Calculated properties

RPBE//rev-vdW-DF2 gives the reaction Ru(acac)3(g) + 3/2 CH3CH2OH(g) → Ru(s) + 3/2 CH3CHO(g) + 6 C2H4(g) + 3 CO2(g) (acac: acetylacetonate) (remark: this method missed its lab check, putting depositions too far uphill) an electronic reaction energy ΔEr of 1.80 eV, a Gibbs free energy of reaction at 200 °C and 1 bar partial pressure of each gas of -4.83 eV, a Gibbs free energy of reaction at 300 °C and 1 bar partial pressure of each gas of -6.07 eV and a Gibbs free energy of reaction at 400 °C and 1 bar partial pressure of each gas of -7.30 eV.
r²SCAN-D4/SMD//B3LYP-D4 with 12 explicit outer waters predicts that the aqueous equilibrium [PdCl2(H2O)2] ⇌ [PdCl2(OH)(H2O)]⁻ + H⁺ (remark: the same calculation in ωB97M-V/SMD missed its lab check; the method's mean absolute error on like measurements is 2.6 log units) has a negative base-10 logarithm of the acid dissociation constant at 25 °C of 2.8.
transition-state theory on r²SCAN+rVV10 (no better than guessing on published processes) gives the initial uptake of trichloro(cyclopentadienyl)hafnium with no inhibitor on amorphous Si3N4 (4.3 NH2 and 4.3 NH per nm²) relative to amorphous SiO2 (4.1 OH per nm²) (precursor pressure of 10 Pa) (remark: this method missed its lab check on sticking probabilities; first steps on ideal surfaces, not a film's selectivity; one patch of a glass that a learned potential made; the slab has a lower form; this approach missed its lab check on selectivity; uptake on SiO2 may be too low) a log10(R_Si3N4/R_SiO2) for uptake at 150 °C of 0.4, a log10(R_Si3N4/R_SiO2) for uptake at 250 °C of 0.5 and a log10(R_Si3N4/R_SiO2) for uptake at 350 °C of 0.3.
HSE06 gives a complex of titanium replacing silicon and a nitrogen vacancy (TiSi–VN) in beta-Si3N4 (charge -3, spin 1, on the N site with 3 Si at a mean 1.74 Å, about Cs symmetry, nucleus: Si with 4 N at 1.67 to 1.74 Å, 4.96 Å from the atom with the most spin, mean of 2 alike) (remark: the ground state is unsure; the isotropic part lacks core polarization) a ²⁹Si principal hyperfine coupling constant (smallest in magnitude) of -7.07 MHz, an intermediate-magnitude principal value of the ²⁹Si hyperfine tensor of -7.18 MHz and a ²⁹Si HF tensor principal value Aii (largest in magnitude) of -8.65 MHz.
LDA on r²SCAN+rVV10 geometries gives a free-standing (011) film of 6 cation layers cut from polar orthorhombic (Pca21) ZrO2 (polar axis c, with 3 H2O taken up on each face and 1 × (H⁺ taken off on the positive face and H⁺ added on the negative face) per 38 Å² cell) (remark: not checked against measurements; sensitive to the arrangement of H) a vacuum level difference between the polar faces (positive minus negative) of 0.21 eV.
ωB97X-D3(BJ) predicts that gaseous SiCl(OMe)3⁻ (doublet, anion of: chlorotrimethoxysilane) (remark: the ion is at best metastable) has a ∠(O–Si–O)_max of 103 deg.
r²SCAN on r²SCAN+rVV10 geometries gives an O atom (bonded to C and Al, and to Ga of the surface) of intact adsorbed AlMe2(OiPr) on amorphous InGaZnO4 with a surface OH density of 6.9 nm⁻² (coverage 0.86 × 10¹⁴ cm⁻²) (remark: one small patch, and a learned potential made the glass; the surface is metastable, as it has a lower form; a bond of the surface opens) an O Bader charge (ground state) of -1.33 e, an atoms-in-molecules (AIM) charge on O with the core vacancy present and its charge counted of -0.79 e and a change in adsorbate Bader electron population from the ground state to the core-hole state (overestimates electron transfer) of 0.19.
RPBE//r²SCAN+rVV10 gives the reaction O-InMe2* + O3 → O-InMe(OOOMe)* (oxidant's insertion; following O-H* + InMe3 → O-InMe2* + CH4; the grafted In is bonded to one O and one OH of the surface) on α-cristobalite SiO2(101) with 4.9 single Si-OH groups per nm² (lateral cell area of 1.63 nm²) (remark: not checked against measurements) an energy of the product relative to the separated reactants of -1.86 eV and an energy of the product at the best site found, relative to the separated reactants of -2.14 eV.
optB88-vdW//rev-vdW-DF2 gives the bond-breaking step that turns adsorbed TiH(NH2)Cl into adsorbed TiH(NH2) plus chlorine adatom on N/Ti-terminated TiN(100) (remark: this method puts whole depositions too far uphill) a reaction energy at infinite separation of the adsorbed species of 1.05 eV.
PBEsol gives Co solute at the Σ9 (221)[1-10] STGB in fcc Cu (occupying Cu lattice sites, 1.3 solutes per nm²) (remark: the solute's site lies off the boundary plane) a local magnetic moment on the Co solute of 1.20 μ_B.
PBEsol gives chromium replacing magnesium (CrMg) in MgO (defect charge +1, spin magnetic moment 3 μB) a d(Cr–O) for the 6 closest O atoms of 2.03 Å and a Cr–O bond-stretching force constant (6 nearest O neighbours) of 3.8 eV/Å².
RPBE on rescaled r²SCAN geometries predicts that a freestanding 2.97 nm (101) film of WSi2 [I4/mmm, tetragonal] (atomic layers: 30, termination: Si on W (both faces), unrelaxed first interlayer spacing: 0.99 Å, temperature: 300 K, current direction: [010]) (remark: not checked against measurements) has a ballistic conductance per unit width for a Fermi level shift of -0.2 eV of 14.9 G₀/nm, a ballistic conductance per unit width for a Fermi level shift of -0.1 eV of 12.2 G₀/nm, a ballistic conductance per unit width for a Fermi level shift of +0.1 eV of 8.82 G₀/nm and a ballistic conductance per unit width for a Fermi level shift of +0.2 eV of 7.51 G₀/nm.
PBEsol gives an individual Mo atom on the (110) surface of Ir (remark: the same calculation in r2SCAN+rVV10 missed its lab check on barriers) a ΔE_hop, easy direction of 0.862 eV, a hopping barrier in the direction with the second-lowest diffusion barrier of 1.909 eV and an activation barrier for atomic exchange between the adatom and the surface layer of 0.933 eV.
PBEsol ΔSCF on r²SCAN+rVV10 geometries gives a Mo atom (in C5MoO5; bonded to 5 C, and to Si and 2 Ni of the surface) of reacted Mo(CO)6 (split into C5MoO5 (on Ni and Si) and CO (on Ni)) on bare NiSi(010), in the setting Pnma, whose b is the shortest axis (coverage 0.89 per nm²) (remark: not checked against measurements; the thin slab distorts; the surface is metastable, as it has a lower form; other products may be lower; less sure for a transition metal in a compound) a Mo 3d5/2 core-level shift vs. Mo bonded to 6 C in gaseous molybdenum hexacarbonyl (adsorbate-free surface work function added) of -2.00 eV.
rev-vdW-DF2 predicts that F_Mo defect 2.4 Å beneath the Si-terminated hexagonal MoSi2(10-11) surface (off-site relaxation of F) (remark: metastable, as the impurity lies over 1 eV lower away from the site) has a z(F) − z(top atoms of clean surface) of -1.47 Å, an off-site relaxation distance of fluorine of 1.10 Å, a shortest F–Si distance of 1.79 Å, an atoms-in-molecules (AIM) charge of fluorine of -0.93 e and a max. host atom displacement of 0.62 Å.
HSE06 (partly with r²SCAN force constants) + T-matrix and Boltzmann transport gives As on Sb's site in AlSb [F-43m] (neutral, 1e20 defects/cm³) (remark: the same calculation in r2SCAN missed its lab check) a lattice thermal conductivity κL at 200 K of 60.5 W/mK, a lattice thermal conductivity κL at 400 K of 31.8 W/mK and a lattice thermal conductivity κL at 600 K of 21.2 W/mK.
scalar-relativistic LDA predicts that an isolated system of one neutral boron atom and one neutral tin atom (lowest electronic state found, classical scattering, repulsive part of the potential, vs. center-of-mass energy) (remark: not checked against measurements) has a diffusion cross section at 100 eV of 2.59 Å², a diffusion cross section at 300 eV of 1.46 Å², a diffusion cross section at 1000 eV of 0.680 Å² and a diffusion cross section at 3000 eV of 0.289 Å².
PBEsol gives wurtzite ZnO with Sr on 4.17% of the cation sites (stress-free, one quasi-random Zn46Sr2O48 cell, uniform polarization reversal through the layered hexagonal structure) (remark: not checked against measurements) a polarization reversal barrier of 126.2 meV per formula unit, a relative energy of the reversed state (initial state = 0, dopants not redistributed) of 0.0 meV per formula unit and a Psp (half the switching charge along c) of 83.4 μC/cm².
RPBE ΔSCF on r²SCAN+rVV10 geometries predicts that an N atom (in C9H17N2Zr; bonded to 2 C and Zr) of reacted ZrCp(NMe2)3 (split into C9H17N2Zr (on Mo and O) and C2H6N (on Mo)) on Mo(110)-(2×1)-O (θ = 1/2, 3-fold hollow sites) (coverage 0.89 × 10¹⁴ cm⁻²) (remark: not checked against measurements; other products may be lower) has a N 1s binding energy shift relative to N bonded to 2 C and Zr in gas-phase CpZr(NMe2)3, with the work function of the adsorbate-free surface added of 0.02 eV.
RPBE on r²SCAN geometries gives tungsten replacing titanium (WTi) in TaTiN2 [I41/amd, tetragonal] (ordered alloy) (remark: not checked against measurements) a solution energy of W relative to bulk W and bulk Ti of 3.77 eV.
BEEF-vdW + harmonic transition-state theory on rescaled rev-vdW-DF2 geometries and vibrations gives penetration of atomic carbon into the silicon-terminated (111) surface of C54-phase TiSi2 (axes a < b < c, 1.5 C atoms/nm², from its most stable site on the surface to that up to 2.15 Å deep) (remark: not checked against measurements; the clean surface is partly reconstructed; a host atom moved far off its site) a log₁₀ k (T = 200 °C, k in s⁻¹) of -2.4, a log₁₀ k (T = 300 °C, k in s⁻¹) of 0.3 and a log₁₀ k (T = 400 °C, k in s⁻¹) of 2.3.
RPBE//rev-vdW-DF2 gives AlH2(N(CH3)3)* → AlH(N(CH3)3)* + H* on Al/Rh-terminated RhAl(110) (remark: this method puts whole depositions too far uphill) a reaction energy at infinite separation of the adsorbed species of -0.09 eV.
r²SCAN + T-matrix and Boltzmann transport gives copper at an interstitial site (Cu_i) in Si (+1 charge state, 1 × 10²⁰ defects per cm³, excluding phonon scattering by free carriers) (remark: this method missed its lab check on dopants that give free carriers; rough, as an atom is too loosely held to be harmonic) a lattice thermal conductivity κL at 200 K of 115 W/mK, a lattice thermal conductivity κL at 400 K of 64.9 W/mK and a lattice thermal conductivity κL at 600 K of 45.7 W/mK.
RPBE gives Al substituting for Ir at the Σ5 (310)[001] symmetric tilt grain boundary in CsCl-type IrAl (one antisite atom per 0.85 nm²) (remark: not checked against measurements) an E_seg at the most stable segregation site, relative to a substitutional site in bulk IrAl (negative if bound) of -1.59 eV.